DFT results

When Cs2AuBr in Fm-3m is calculated with HSEsol, the calculated direct gap E_g,dir is 3.692 eV and the harmonic mean of the directional hole effective masses is 1.389 m0.
We ran HSE on matlockite-type BaFCl in P4/nmm (+2.4% shear strain between [001] and [110]) and found that its calculated direct gap E_g,dir is 6.800 eV, its E_strained − E_unstrained is 0.831 meV atom⁻¹ and its shearing stress is 0.471 GPa.
We ran rVV10 on Ca3Bi2Se6 in R-3m and found that its calculated direct gap E_g,dir is 0.781 eV.
When SrAl2Te4 in I422 (on the lattice of CaAl2Te4) is calculated with TPSS, the calculated direct gap E_g,dir is 1.771 eV.
We ran HSEsol on Ga3PAsN in Imm2 and found that its calculated direct gap E_g,dir is 0.579 eV.
When Hg3ZnSe2Te2 in Amm2 (on the lattice of Cd3ZnSe2Te2) is calculated with HSE, the calculated direct gap E_g,dir is 0.237 eV.
We ran N12 on Ba2PbSnSe3S in Pm (+2% uniaxial strain along [001]) and found that its calculated direct gap E_g,dir is 1.318 eV.
We ran r2SCAN+SOC on Mg3Hg2ZnS6 in P3m1 and found that its calculated direct gap E_g,dir is 1.024 eV.
When Sr2BiSbO6 in R-3 is calculated with HSE, the calculated direct gap E_g,dir is 4.140 eV.
Experiment gives unstrained LiTaO3 (R3c) a smallest direct gap of 4.9 eV (298 K). When ferroelectric lithium tantalate in R3c (-1.6% biaxial strain in the (10-10) plane) is calculated with SCAN0, the calculated direct gap E_g,dir is 6.480 eV.
When LiKMoO4 in I-4 (on the lattice of LiAgMoO4) is calculated with HSE, the calculated direct gap E_g,dir is 6.131 eV.
We ran MVS on Al4N3P in P-43m and found that its calculated direct gap E_g,dir is 0.439 eV.
When HfPdGe in F-43m is calculated with PBE0, the calculated direct gap E_g,dir is 2.675 eV.
When rubidium tellurite in P321 is calculated with DD-r2SCANH, the calculated direct gap E_g,dir is 6.735 eV.
We ran r²SCAN on InGaAlP3 in P6_3mc and found that its calculated direct gap E_g,dir is 1.462 eV.
When Rb2Sb2STe2Se in P1 is calculated with r²SCAN, the calculated direct gap E_g,dir is 1.527 eV.